First-principles data

- rhombohedral Rb<sub>2</sub>YGaBr<sub>6</sub> (R-3): PET-OMAD-S (machine-learned potential) (remark: without LO-TO splitting) highest-frequency Γ mode without LO–TO splitting 182 cm^-1
- rhombohedral Cu<sub>3</sub>NbS<sub>3</sub>Se (R3m): PET-MAD-S 1.6 (machine-learned potential) minimum optical phonon frequency ω<sub>min</sub> at the Γ point (imaginary modes negative) 78.72 cm^-1, isotropic average of the lattice thermal conductivity tensor at 300 K 4.327 W/mK, κ<sub>L</sub> (⊥ c, 300 K) 3.926 W/mK, lattice contribution to the c-axis thermal conductivity at 300 K 5.130 W/mK, average lattice thermal conductivity of the isotopically pure crystal at 300 K 4.360 W/mK